First-principles data

- monoclinic TbVO3 [P2_1/c]: r2SCAN+U elastic constant (C44) 98.6 GPa, elastic constant (C55) 115 GPa, elastic constant (C66) 85.3 GPa, elastic constant (C15) 12.7 GPa, elastic constant (C25) -6.5 GPa, elastic constant (C35) 1.6 GPa